First-principles data

crystal, space group, method, result
monoclinic potassium hydrogen sulfate, "P21, monoclinic", HSE06, computed E_g 7.83 eV
triclinic AgTaCl7, "P-1, triclinic", r2SCAN+rVV10, enthalpy of formation -1.26 eV/atom